TmAgS<sub>2</sub> (thulium silver sulfide) (space group I4<sub>1</sub>md, tetragonal); r²SCANh; average volume per atom 21.2 Å³/atom
BaAl<sub>2</sub>O(BO<sub>3</sub>)<sub>2</sub> (space group R32, rhombohedral); DFT-HSE06; total (electronic + ionic) dielectric constant 5.7